Computed values

dissociative electron attachment to InCl2N(SiMe3)2 in the gas phase yielding neutral InCl2 and the N(SiMe3)2⁻ anion, hmds: bis(trimethylsilyl)amido by PBE0-D3(BJ)//ωB97X-D3(BJ) (remark: not checked against measurements) => thermodynamic energy threshold E_thr at 0 K 0.75 eV
extra Rh atom in densified amorphous SiO2, charge state +1, E_F at midgap, averaged over the lowest-energy site of each cell by r2SCAN+rVV10 on r2SCAN geometries (remark: not checked against measurements; the glass is a bond-switching model) => solution energy with bulk rhodium as the reference state 3.34 eV, solution energy referenced to the isolated Rh atom -2.45 eV